When AgSe2O5 [C2/c] is calculated with SevenNet-l3i5+D3(BJ) (machine-learned potential) (remark: without LO-TO splitting), the ω_max(Γ) is 765 cm-1. When Ir4CoLu [Cmmm, no. 65] (at a pressure of 10 GPa) is calculated with PET-OMat-S (machine-learned potential), the volume per atom is 15.6 Å³/atom. We ran r2SCAN+rVV10 on Sn3TiS7Te [P3m1, no. 156] and found that its volume per atom is 23.3 Å³/atom. We ran PBEsol+DMFT on Hf4TiMo [Amm2] (at 8 GPa) and found that its maximum PM-phase persistent d-shell moment is 0.256 Bohr magnetons, its largest instantaneous d-electron local moment is 1.693 Bohr magnetons and its QP mass enhancement is 1.088. When Na3SbO4 [I-43m] is calculated with DFT (PBEsol), the theoretical minimum direct band gap is 2.361 eV. We ran HSE12s on SrNa2SiSe4 [I-42m, no. 121] and found that its theoretical minimum direct band gap is 3.347 eV. We ran TASK on C5H3ClN2O2 [P1, no. 1] (at a pressure of 4 GPa) and found that its electron effective mass is 1.91 mₑ. We ran PET-OMat-S (machine-learned potential) on Ta2MgS4 [Pnnm, no. 58] and found that its shear modulus (VRH average) is 55.12 GPa, its VRH Young's modulus is 138.1 GPa, its νH is 0.253, its longitudinal wave velocity of the polycrystalline aggregate is 4.974 km s⁻¹, its polycrystalline shear wave velocity is 2.861 km s⁻¹ and its Debye temperature from elastic constants is 360.1 K. When PdKF6 [R-3m, no. 166] is calculated with PBEsol+DMFT, the maximum PM-phase persistent d-shell moment is 0.743 Bohr magnetons and the largest instantaneous d-electron local moment is 1.391 Bohr magnetons. When In2Sc2P3F3 [C2, no. 5] (uniaxially strained by -1.5% along [010]) is calculated with DFT (PBEsol), the volume per atom is 19.9 Å³/atom. We ran BLYP on BiIn4 [C2/m, no. 12] and found that its theoretical Eg is 0.00 eV. When GaRu2W [P4/mmm, no. 123] is calculated with MACE-MPA-0 (machine-learned potential), the stiffness matrix element C44 is 121.5 GPa, the νH is 0.337, the longitudinal wave velocity of the polycrystalline aggregate is 5.472 km s⁻¹, the polycrystalline shear wave velocity is 2.713 km s⁻¹ and the Debye temperature from elastic constants is 372.6 K.